Computed values

Q: What does r2SCAN+rVV10 with HSE06 band edges give for Im-3m Mo(110) on F-43m CdTe(110) (remark: this method failed a lab check: a barrier's change between two metals on one substrate)?
A: The Schottky barrier to the conduction band is -0.0771 eV and the Schottky barrier to the valence band is 1.37 eV.
In experiments on Mo on CdTe, the Schottky barrier for holes is 0.51 eV (film, back contact of CdTe solar cell, highest value found, J-V-T).

Task: estimate the r2SCAN+rVV10 with HSE06 band edges result for Cu(001) on HfO2(101) (tetragonal zirconia structure).
Answer: Schottky barrier to the conduction band 2.19 eV

Q: What does r2SCAN+rVV10 with HSE06 band edges give for HfO₂(110) (polar orthorhombic hafnia type) with a RuAl(110) overlayer?
A: The Schottky barrier to the conduction band is 2.92 eV.

Q: What does r2SCAN+rVV10 with HSE06 band edges give for Bi(0001) on SrSnO3(001) (orthorhombic perovskite structure)?
A: The Schottky barrier to the conduction band is 0.361 eV.